Simulation summary

crystal	case	theory	remark	result
the reaction MoO2(acac)2* → MoO2(CH3C(O)CC(CH3)O)(acac)* + H* on Mo(110) precovered with 4.6 H per nm²	1.75 nm² cell, acac: acetylacetonate	harmonic transition-state theory on optB88-vdW//rev-vdW-DF2	the same calculation in rev-vdW-DF2 missed its lab check on clean surfaces' barriers; an adsorbed state may be short-lived; may be too fast, as any rise to the separated fragments isn't counted	base-10 logarithm of the forward reaction rate constant in s⁻¹ at 200 °C 5.9; base-10 logarithm of the forward reaction rate constant in s⁻¹ at 300 °C 7.2; base-10 logarithm of the forward reaction rate constant in s⁻¹ at 400 °C 8.1
short-circuited TiN(111)/Pca2_1-HfO2(001)/TiN(111) heterostructure with each electrode terminated by its Ti plane	8 cation planes thick, rock-salt TiN strained to fit the film, abrupt single-domain model, polarization counted from cubic fluorite, polarized from bottom to top, with one O moved from the film's outermost layer into the electrode at the top interface, one per 79 Å², neutral cell, planes counted from the interface that the polarization points away from	r²SCAN+rVV10	not checked against measurements; an electrode reconstructed; the defect may be spread over several sites	cation ⟨q_Bader⟩ in cation layer 1 2.18 e; cation ⟨q_Bader⟩ in cation layer 2 2.65 e; cation ⟨q_Bader⟩ in cation layer 3 2.66 e; cation ⟨q_Bader⟩ in cation layer 4 2.66 e; cation ⟨q_Bader⟩ in cation layer 5 2.66 e; cation ⟨q_Bader⟩ in cation layer 6 2.65 e